1. α-AlF$_{3}$, $\mathrm{Mn_{i}}$ defect, chemical potentials referenced to the elemental phases: DFT-HSE06 (remark: a lower state may be missing; the guest may have taken a host atom's site; a hybrid suits this metal reservoir poorly; not checked against measurements) formation energy at the VBM for charge state +4 -11.15 eV, formation energy at the VBM for charge state +3 -11.03 eV, formation energy at the VBM for charge state -1 14.80 eV
2. diamond-cubic Ge (space group Fd$\bar{3}$m, #227), $\mathrm{Tc_{Ge}}$ defect, μ$_{tot}$(q = 0) = 1 μB, μ$_{tot}$(q = -1) = 0 μB: r2SCAN + one-dimensional multiphonon theory with HSE06 coupling (remark: one charge would lose its carrier to a band; other routes probably dominate; such values missed their lab check badly, and real capture can be far faster) hole capture cross-section σ$_{p}$ at 300 K via direct multiphonon emission, defect charge q = -1 before capture 7.9e-23 cm²
3. CdF$_{2}$ (111), reaction Cd* + 2 F* + 2 Hacac(g) → Cd vacancy + Cd(acac)2(g) + 2 HF(g) at a top Cd atom (originally bonded to 7 F), periodic surface cell, 1.50 nm² in area: HSE06-D3(BJ)//r2SCAN+rVV10 (remark: r2SCAN+rVV10 missed its lab check on which materials etch) ΔE$_{rxn}$ per atom removed (overall reaction) 3.37 eV
4. amorphous InGaZnO$_{4}$ surface with 6.9 OH groups per nm², band of the bend of OH bonded to In and Zn (the lower in wavenumber of 2 such; one mode per cell) at the reacting site before the step O-H* + O-SiH2(NEt2)* → (O)2SiH2* + HNEt2 (earlier: SiH2(NEt2)2 binds at O-H and loses NEt2 as HNEt2), computational cell 1.2 nm² in area: DFT-PBEsol (remark: not checked against measurements; one small patch, and a learned potential made the glass; less sure, as it couples to atoms that were held; rough, from few k-points) per-cell infrared absorption intensity summed over x and y in the surface plane 120 km/mol